Within r2SCAN+rVV10, NaLi₂Bi (space group Fm3̄m) is found to have a density of 4.91 g/cm³, an energy above competing phases of -17 meV/atom and a cohesive energy of 2.33 eV/atom.

ReSi (space group P4/nmm) was studied in RPA on RPBE's orbitals, for r2SCAN's lowest face, where its surface energy by the RPA equals 2.40 J/m².